wurtzite lithium chloride, (11-20) face; DFT (r2SCAN); surface energy per unit area 0.26 J/m^2
GaTi3O in No. 63, (132) face; DFT (r2SCAN); surface energy per unit area 2.05 J/m^2